Computed values

perovskite MnRbF₃ by DFT (LDA) (remark: in its own antiferromagnetic order) -> net magnetic moment μ 0.00 μB/atom
CdCl2-type NiI₂ by BEEF-vdW (remark: in its own antiferromagnetic order) -> net magnetic moment μ 0.00 μB/atom
Mn₂BaP₂ (I4/mmm, tetragonal) by HSE06+D3 (remark: in its own antiferromagnetic order) -> net magnetic moment μ 0.00 μB/atom
sphalerite-type CuF by MS2 -> net magnetic moment μ 0.04 μB/atom
ScNi2 (Fd-3m) by HSEsol -> net magnetic moment μ 0.03 μB/atom
Zr₅Ge₃ (P6₃/mcm, hexagonal) by PBE0 -> net magnetic moment μ 0.00 μB/atom
h-MnLuO₃ (P6₃cm, hexagonal) by AM05 -> net magnetic moment μ 0.27 μB/atom
L21 MnRu₂Si by optB86b-vdW (remark: in its own antiferromagnetic order) -> net magnetic moment μ 0.00 μB/atom
AgGdGe (P-62m, hexagonal) by RPBE (remark: in its own antiferromagnetic order) -> net magnetic moment μ 0.00 μB/atom
Heusler MnFe₂Si by DFT-HSE06 (remark: in its own antiferromagnetic order) -> net magnetic moment μ 0.00 μB/atom; vs measured: saturation moment per atom = 0.44 μB (L21, spontaneous magnetisation at 4.2 or 5 K)
Fe₂SrAs₂ (I4/mmm, tetragonal) by MS2 (remark: in its own antiferromagnetic order) -> net magnetic moment μ 0.00 μB/atom
CsCl-type AlRu by B3LYP -> net magnetic moment μ 0.00 μB/atom